triclinic CoMnTi2O6 (space group P1, triclinic); r2SCAN+U; volume: 11 Å³ per atom